DFT results

When V_Si near the polar-face nitrided SiO2–4H-SiC interface (5.8 Å into the 4H-SiC from interface 1, the Si face, (0001), of 4H-SiC against nitrided SiO2, at a site bonded to 4 C) is calculated with hybrid DFT (HSE06) (remark: one site in one model; this method missed its lab check), the effective correlation energy U (charge -2) is 1.15 eV.